DFT results

According to HISS + one-dimensional multiphonon theory with HSE06 coupling, an iridium substitutional on hafnium in monoclinic HfO<sub>2</sub> (P2<sub>1</sub>/c) (M<sub>tot</sub> = 1 μ_B at q = -2, M<sub>tot</sub> = 0 μ_B at q = -3) (remark: one charge is never the lowest (negative U); such values missed their lab check badly, and real capture can be far faster) has an electron-capture cross section of the -2 charge state at 300 K, direct multiphonon process of 3.9e-19 cm².